Calculated properties

PbIrTe4 (space group P2/m)
functional: rVV10
Debye temperature from elastic wave velocities: 176.7 K